Calculated properties

compound, space group, case, method, remark, computed band-gap energy [eV], measured
Cu4ZnCdSn2S8, "C2, #5", "(001) biaxial strain, ε = -2%", HSEsol, -, 1.30, -
BaAgAl2, "R-3m, #166", keeping the BaAgZn2 lattice, r²SCAN+SOC, -, 0.00, -
Mg3Se2Te, P3m1, -, HSE, -, 2.49, -
MnRh4Au, "P-1, #2", -, HSE, -, 0.00, -
Sc8Pt4Cu2ZnCd, P2/m, -1.6% biaxial strain in the (001) plane, HSE, -, 0.00, -
Mg2CdI6, "C2/m, #12", external pressure of 8 GPa, DSH, -, 3.59, -
Li2ReI6, "P-31m, #162", -, HSE, not the ground state, 1.96, -
Ge6Se5Te, C2/m, +1% uniaxial strain along [010], r²SCAN, doubtful: the gap is so narrow that the bands may be crossed or inverted, 0.11, -
CuAl2-type Mo2B, -, "(100) biaxial strain, ε = +1.5%", r²SCAN, -, 0.00, "unstrained Mo2B (I4/mcm): band gap = 0 eV (a metal, no gap)"
In2PSb, "P-4m2, #115", -, LDA, -, 0.00, -
Ti3S3Se2Te, "P3m1, #156", keeping the Zr3S3Se2Te lattice, rev-vdW-DF2, -, 0.00, -
C3BrN, "P2_1/m, #11", -, DSH, -, 6.51, -
Hf6ZrTiN2, "P4/mmm, #123", -, LDA, -, 0.00, -
Hf6IrGa2, P-62m, at 8 GPa, r²SCAN, -, 0.00, -
inverse spinel Mg2TiO4, Imma, "+3% biaxial strain in the (001) plane, other dimensions held", B3LYP, -, 4.52, -
Sr2Zn3Al5, "P-4m2, #115", "(110) biaxial strain, ε = -3%", GGA-PBEsol, -, 0.00, -